Computed values

When a rearranged form of bare β-Ga2O3(010), after adsorbing 10.2 H per nm² (1.37 nm² cell) is calculated with r2SCAN+rVV10 (remark: a rebuilt layer, which a real surface needn't reach), the Ev of the slab's upper half relative to E_vac is -6.84 eV and the LUMO level of the upper half of the slab relative to vacuum is -2.56 eV.

We ran r2SCAN on O bound to the Ti vacancy in orthorhombic TiSi2 (space group Fddd) (remark: not checked against measurements) and found that its log10 of the vacancy concentration per host atom required to trap 50% of the O at 100 °C is -22.3, its log10 of the vacancy concentration per host atom required to trap 50% of the O at 400 °C is -12.5 and its log10 of the vacancy concentration per host atom required to trap 50% of the O at 800 °C is -8.0.

When the reaction N-H* + MoCl5 → N-MoCl4* + HCl at a full inhibitor layer of benzotriazole (bound by benzotriazole + NH2* → C6H4N3* + NH3; 3.4 per nm²), less one molecule per cell, on amorphous Si3N4 with 4.3×10¹⁴ cm⁻² NH2 and 4.3×10¹⁴ cm⁻² NH (1.16 nm² cell) is calculated with rev-vdW-DF2//r2SCAN+rVV10 (remark: not checked against measurements; its edge-sharing tetrahedra may be unusually reactive; one patch of a glass that a learned potential made; the slab has a lower form), the overall energy change of reaction from isolated reactants to isolated products is -0.01 eV.

We ran r2SCAN ΔSCF on r2SCAN+rVV10 geometries on a Si atom (in SiH3; bonded to 3 H, and to Si of the surface) of reacted Si2H6 (split into SiH3 (on Si) and H4OSi (with OH from the slab, with no bond to the surface)) on Si(100)-(2×1), with one OH and one H on each dimer, and every OH on the same side of the row (coverage 0.85 per nm²) (remark: its lab check passed, but had no case like this; other products may be lower) and found that its binding energy Eb of the silicon 2p3/2 level with respect to the vacuum level of the surface without adsorbates (calibrated to one measured line) is 104.59 eV, its Si 2p3/2 binding energy shift relative to the substrate peak is 1.02 eV, its Si 2p3/2 CLS in the initial-state approximation, relative to the substrate peak is -0.08 eV and its Si 2p3/2 XPS shift due to final-state effects, measured from the substrate's own peak is 1.10 eV.

When W_Ni substitutional defect in amorphous Ni50Ta50 (mean over sites) is calculated with PBEsol on r2SCAN geometries (remark: not checked against measurements; a learned potential made the glass; only 2 sites gave a value; sites were chosen for an easy hop of the host's atom), the attractive interaction energy with a neighbouring Ni vacancy (negative if repulsive) is 0.21 eV.

When the gas-phase oxidative addition IrCp(CO) + CH4 → IrH(CH3)Cp(CO) is calculated with PBE0-D3(BJ) on a saddle from the learned potential OrbMol-v2 (remark: not checked against measurements; DFT didn't confirm this saddle; strong spin-orbit coupling is left out), the Eel(TS) − Eel(separated reactants) for singlet step 2 of 2 is -66.3 kJ/mol.

When the nitrogen-arsenic pair (N_i–As_Si) in 4H-SiC (space group P6_3mc) (4H polytype, charge +1, spin 1/2, on the quasi-cubic site of Si, about C1 symmetry, nucleus: Si with 4 C at 1.80 to 1.88 Å, 1.8 Å from the atom with the most spin) is calculated with HSE06, the atomic spin population (Voronoi partitioning) is 0.006 electrons, the integrated s spin density inside the atomic PAW sphere is -0.004 electrons, the PAW-sphere p spin population of the atom is -0.011 electrons and the integrated d spin density inside the atomic PAW sphere is 0.012 electrons.

When the mean line of the regular O atoms 3 to 5.5 Å from the metal in the amorphous HfO2 in a stack of TaN(001)/a-HfO2/TaN(001) stack with 4.8 extra O atoms per nm² is calculated with PBEsol ΔSCF on r2SCAN geometries (remark: one small model of the interface; the stack has a lower, rebuilt form; the oxide's binding energies are probably too high), the BE(O 1s) from the Fermi level after calibration against a single measured line is 531.12 eV.